Calculated properties

M'-lutetium tantalate (under uniaxial strain of +1% in the [010] direction) was studied in GGA-PBEsol, where its electron effective mass m* equals 1.92 m₀. Within GGA-PBEsol, an ultrathin sheet of copper tungsten sulfide (Cu2WS4) (+1% in-plane uniaxial strain perpendicular to the shortest lattice vector) is found to have an electron effective mass m* of 1.26 m₀.